| Crystal | Case | Functional | Remark | C_Q (e²qQ/h) of ¹¹⁵In [MHz] |
|---|---|---|---|---|
| melt-quenched amorphous InGaZnO4 (quench rate 270 K/ps) | In atom (bonded to 5 O; 2.67 Å from the defect) at an O vacancy holding one H (charge +1; as H on metal; the missing O was bonded to 2 In and 1 Ga; nearest metals Ga at 1.5 Å, In at 2.2 Å, In at 2.7 Å, Ga at 3.5 Å and Ga at 3.6 Å) | LAK on r2SCAN geometries | such values missed their lab check, which had only other elements; a learned potential made the glass | 170 |